wurtzite GaN [P63mc], As on N's site next to As on N's site, charge +1, spin 1/2, about Cs symmetry, nucleus: Ga with 4 N at 1.93 to 1.95 Å, 5.05 Å from the atom with the most spin, mean of 2 alike; hybrid DFT (HSE06) (remark: the isotropic part lacks core polarization); ⁶⁹Ga principal hyperfine coupling constant (smallest in magnitude) 9.98 MHz; ⁶⁹Ga A-tensor eigenvalue of intermediate magnitude 10.5 MHz; ⁶⁹Ga principal hyperfine coupling constant (largest in magnitude) 18.6 MHz
β-Ga2O3 [No. 12], vanadium substituting for gallium, charge +1, spin 1/2, on the Ga site with 6 O at a mean 2.00 Å, about Cs symmetry, nucleus: Ga with 4 O at 1.83 to 1.88 Å, 3.47 Å from the atom with the most spin, mean of 2 alike; hybrid DFT (HSE06) (remark: the isotropic part lacks core polarization); ⁶⁹Ga principal hyperfine coupling constant (smallest in magnitude) 4.00 MHz; ⁶⁹Ga A-tensor eigenvalue of intermediate magnitude 4.21 MHz; ⁶⁹Ga principal hyperfine coupling constant (largest in magnitude) 5.97 MHz